DFT results

Ag2HgGeTe4 (I-42m) by r2SCAN+rVV10 → germanium 4p occupation number per atom 2.4, tellurium 5s occupation number per atom 1.8, E_F-referenced center of mass of the occupied Te 5s partial DOS -11.50 eV, tellurium 5p occupation number per atom 4.5, E_F-referenced center of mass of the occupied Te 5p partial DOS -2.84 eV
SrAg4P2 (R-3m, No. 166) by DFT (r2SCAN) → silver 4d occupation number per atom 9.9, E_F-referenced center of mass of the occupied Ag 4d partial DOS -5.11 eV, phosphorus 3p occupation number per atom 4.4, E_F-referenced center of mass of the occupied P 3p partial DOS -3.11 eV
LiInNb3Cl9 (P-1) by DFT (r2SCAN) → indium 5s occupation number per atom 2.0, occupied In 5s band center relative to the valence band maximum -3.44 eV, indium 5p occupation number per atom 0.6, niobium 4d occupation number per atom 3.8, occupied Nb 4d band center relative to the valence band maximum -3.21 eV, chlorine 3p occupation number per atom 5.4
MgHf2Zr (P4/mmm) by DFT (r2SCAN) → hafnium 5d occupation number per atom 3.2, E_F-referenced center of mass of the occupied Hf 5d partial DOS -1.43 eV, zirconium 4d occupation number per atom 3.1, E_F-referenced center of mass of the occupied Zr 4d partial DOS -1.64 eV
MgMoNi14 (P4/mmm, No. 123) by DFT (r2SCAN) → molybdenum 4d occupation number per atom 5.4, E_F-referenced center of mass of the occupied Mo 4d partial DOS -3.48 eV, nickel 3d occupation number per atom 8.8, E_F-referenced center of mass of the occupied Ni 3d partial DOS -2.22 eV
Ru (Fm-3m) by DFT (r2SCAN) → ruthenium 4d occupation number per atom 7.1, E_F-referenced center of mass of the occupied Ru 4d partial DOS -3.12 eV
BiScV2O8 (P-3m1, No. 164) by DFT (r2SCAN) → vanadium 3d occupation number per atom 2.9, occupied V 3d band center relative to the valence band maximum -3.27 eV, oxygen 2p occupation number per atom 4.8, occupied O 2p band center relative to the valence band maximum -2.35 eV
EuSc(BO3)2 (R-3, No. 148) by DFT (r2SCAN) → boron 2p occupation number per atom 1.0, occupied B 2p band center relative to the valence band maximum -4.62 eV, oxygen 2p occupation number per atom 4.9, occupied O 2p band center relative to the valence band maximum -2.92 eV
C16H14AuI3N2S4 (P21/m, No. 11) by r2SCAN+rVV10 → carbon 2p occupation number per atom 2.8, occupied C 2p band center relative to the valence band maximum -5.61 eV, sulfur 3p occupation number per atom 4.0, occupied S 3p band center relative to the valence band maximum -3.72 eV, iodine 5p occupation number per atom 5.2, occupied I 5p band center relative to the valence band maximum -1.38 eV
Th2CuC2 (I4/mmm, No. 139) by DFT (r2SCAN) → thorium 6d occupation number per atom 2.5, thorium 5f occupation number per atom 0.5, E_F-referenced center of mass of the occupied Th 5f partial DOS -2.03 eV, copper 3d occupation number per atom 9.5, E_F-referenced center of mass of the occupied Cu 3d partial DOS -3.73 eV, carbon 2p occupation number per atom 3.2
Rb2Pd2US4 (C2/m) by DFT (r2SCAN) → rubidium 4p occupation number per atom 6.0, E_F-referenced center of mass of the occupied Rb 4p partial DOS -11.81 eV, palladium 4d occupation number per atom 9.2, E_F-referenced center of mass of the occupied Pd 4d partial DOS -2.57 eV, uranium 6d occupation number per atom 2.6, uranium 5f occupation number per atom 2.9
La6PtCl11 (C2/m, No. 12) by r2SCAN+rVV10 → lanthanum 5d occupation number per atom 1.7, occupied La 5d band center relative to the valence band maximum -3.92 eV, lanthanum 4f occupation number per atom 0.2, occupied La 4f band center relative to the valence band maximum -3.65 eV, platinum 5d occupation number per atom 8.6, occupied Pt 5d band center relative to the valence band maximum -3.98 eV
AgInP2Se6 (P-31c) by r2SCAN+rVV10 → selenium 4p occupation number per atom 4.4, occupied Se 4p band center relative to the valence band maximum -2.83 eV
Sc3RhIn3Si2 (P-62m, No. 189) by DFT (r2SCAN) → indium 5p occupation number per atom 2.3, E_F-referenced center of mass of the occupied In 5p partial DOS -3.90 eV, silicon 3p occupation number per atom 3.2, E_F-referenced center of mass of the occupied Si 3p partial DOS -3.36 eV
ordered FrBr0.25Cl0.75 (Cmmm, No. 65) by r2SCAN+rVV10 → bromine 4p occupation number per atom 5.8, occupied Br 4p band center relative to the valence band maximum -0.20 eV, chlorine 3p occupation number per atom 5.8, occupied Cl 3p band center relative to the valence band maximum -0.53 eV
HfFe4As2 (P42/mnm, No. 136) by DFT (r2SCAN) → arsenic 4p occupation number per atom 3.9, E_F-referenced center of mass of the occupied As 4p partial DOS -5.22 eV
NaV2Br6 (C2/m, No. 12) by r2SCAN+U+rVV10 → vanadium 3d occupation number per atom 3.5, E_F-referenced center of mass of the occupied V 3d partial DOS -1.73 eV, bromine 4p occupation number per atom 5.5, E_F-referenced center of mass of the occupied Br 4p partial DOS -3.04 eV
GdCrCl6 (C2, No. 5) by r2SCAN+U+rVV10 → gadolinium 5d occupation number per atom 1.6, gadolinium 4f occupation number per atom 7.1, occupied Gd 4f band center relative to the valence band maximum -3.31 eV, chromium 3d occupation number per atom 4.4, occupied Cr 3d band center relative to the valence band maximum -1.98 eV, chlorine 3p occupation number per atom 5.4
ordered Au7Sn0.5Ge0.5 (Amm2, No. 38) by DFT (r2SCAN) → gold 5d occupation number per atom 9.7, E_F-referenced center of mass of the occupied Au 5d partial DOS -4.34 eV, tin 5s occupation number per atom 1.6, E_F-referenced center of mass of the occupied Sn 5s partial DOS -7.47 eV, tin 5p occupation number per atom 2.8, E_F-referenced center of mass of the occupied Sn 5p partial DOS -4.57 eV
PdB2S4O16 (P-1, No. 2) by r2SCAN+rVV10 → oxygen 2p occupation number per atom 4.6, occupied O 2p band center relative to the valence band maximum -4.49 eV
Hf3Sn2S8 (C2/m) by DFT (r2SCAN) → hafnium 5d occupation number per atom 2.6, tin 5s occupation number per atom 1.9, occupied Sn 5s band center relative to the valence band maximum -5.44 eV, tin 5p occupation number per atom 1.5, sulfur 3p occupation number per atom 4.7, occupied S 3p band center relative to the valence band maximum -3.00 eV
KBaRhO3 (C2/m, No. 12) by DFT (r2SCAN) → potassium 3p occupation number per atom 6.0, occupied K 3p band center relative to the valence band maximum -13.52 eV, barium 5p occupation number per atom 5.8, occupied Ba 5p band center relative to the valence band maximum -11.96 eV, rhodium 4d occupation number per atom 7.3, occupied Rh 4d band center relative to the valence band maximum -3.12 eV
C14H15BrO3 (P21, No. 4) by r2SCAN+rVV10 → carbon 2p occupation number per atom 2.8, occupied C 2p band center relative to the valence band maximum -4.47 eV, hydrogen 1s occupation number per atom 0.7, occupied H 1s band center relative to the valence band maximum -4.74 eV, oxygen 2p occupation number per atom 4.5, occupied O 2p band center relative to the valence band maximum -3.79 eV
SiBr2F10 (P21/c, No. 14) by r2SCAN+rVV10 → silicon 3p occupation number per atom 0.6, occupied Si 3p band center relative to the valence band maximum -4.88 eV, bromine 4p occupation number per atom 3.3, occupied Br 4p band center relative to the valence band maximum -3.73 eV, fluorine 2p occupation number per atom 5.5, occupied F 2p band center relative to the valence band maximum -3.21 eV